DFT results

Formula, Space group, System, Theory, Remark, EA [eV]
AlGa₄N₂As₃(112̄0) surface, #160, film 3.7 angstroms in thickness, DFT (r2SCAN), -, 3.4
HgNO₃I, #62, "2D sheet, number of layers: 1", HSEsol, -, 3.8
TaMg₂N₃(110) surface, #15, film 14.9 angstroms in thickness, r2SCAN+SOC, -, 2.1
CaO₄Cl₂, #68, "2D sheet, number of layers: 1", r2SCAN+D4, -, 1.3
TlAgO₂(112̄0) surface, #166, film 5.1 angstroms in thickness, DFT (LDA), -, 5.4
RbIO₂F₂(100) surface, #29, film 8.4 angstroms in thickness, DFT (PBEsol), -, 2.4
TbCsS₂(112̄0) surface, #166, film 8.1 angstroms in thickness, DFT (PBEsol), -, 3.2
BiAgF₄(101) surface, #123, film 13.0 angstroms in thickness, DFT (r2SCAN), -, 3.9
SbVO₄(001) surface, #14, film 10.3 angstroms in thickness, hybrid DFT (HSE06), not the ground state; doubtful, 4.6
perovskite HfSrS₃(100) surface, #62, film 7.0 angstroms in thickness, DFT (PBEsol), -, 4.0
Mg₃SSe₂(100) surface, #71, film 7.6 angstroms in thickness, hybrid DFT (HSE06), -, 3.3
PtSn₂S₄Se₂, #8, "2D sheet, number of layers: 1", HISS, doubtful, 4.6
KSrSb, P63/mmc, "(11-20) surface, 11.5 Å film", r2SCAN+SOC, -, 2.3
GaBaLiP₂(100) surface, #12, film 10.8 angstroms in thickness, DFT (r2SCAN), -, 2.5
Sn₂CaS₃(110) surface, #139, film 8.6 angstroms in thickness, rev-vdW-DF2, -, 3.4
Sn₄TiSe₁₀, #12, "2D sheet, number of layers: 1", HSE06+D3, -, 5.5